{"compound": "Zr2N2Te", "space_group": "P63/mmc", "method": "PET-OMAD-S (machine-learned potential)", "VRH shear modulus G [GPa]": 67.46, "Hill Young's modulus E_H [GPa]": 173.8, "C11 [GPa]": 232.5, "C12 [GPa]": 117.7, "C13 [GPa]": 79.88, "C33 [GPa]": 215.4}
{"compound": "Ga3B2P3Sb2", "space_group": "R3m", "method": "MACE-MPA-0 (machine-learned potential)", "VRH shear modulus G [GPa]": 30.25, "Hill Young's modulus E_H [GPa]": 80.40, "C11 [GPa]": 116.5, "C12 [GPa]": 52.70, "C13 [GPa]": 57.75, "C33 [GPa]": 139.8}
{"compound": "monoclinic GaSr₂SbP", "space_group": "#11", "method": "MACE-MPA-0 (machine-learned potential)", "VRH shear modulus G [GPa]": 16.84, "Hill Young's modulus E_H [GPa]": 42.98, "Voigt-Reuss-Hill Poisson ratio ν_VRH": 0.276, "longitudinal wave speed c_L in a polycrystal [km/s]": 3.544, "S-wave velocity of the polycrystalline material [km/s]": 1.971, "Debye temperature derived from elastic moduli [K]": 209.2}
{"compound": "Nb2V3Rh", "space_group": "P63/mmc", "method": "PET-OMat-S (machine-learned potential)", "VRH shear modulus G [GPa]": 64.23, "Hill Young's modulus E_H [GPa]": 172.8, "C11 [GPa]": 266.8, "C12 [GPa]": 129.7, "C13 [GPa]": 148.8, "C33 [GPa]": 292.8}